HgPdO3 [Cmmm] | r2SCAN meta-GGA | O-p fraction of N(EF) 58 %